Simulation summary

Task: estimate the r2SCAN+rVV10//rev-vdW-DF2 result for the O-transfer step from adsorbed CCCHCHO to the Rh(100) surface, CCCHCHO* → CHCHCC* + O* (remark: not checked against measurements).
Answer: reaction energy with each species adsorbed separately -0.25 eV

Q: What does r2SCAN+rVV10//rev-vdW-DF2 give for the reaction AlH(N(CH3)2)* → Al(N(CH3)2)* + H* on Al-terminated D023-ZrAl3(110) (remark: this method puts whole depositions too far uphill)?
A: The reaction energy with each species adsorbed separately is 0.28 eV.